Calculated properties

## NbIr [P4/mmm]
DFT (LDA) results
remark: without LO-TO splitting
highest-frequency Γ mode without LO–TO splitting: 210 cm^-1